First-principles data

The (10-1) surface of La4NiS3 [P2/c] (no spin) was studied in r2SCAN, where its γ_surf equals 0.69 J m-2.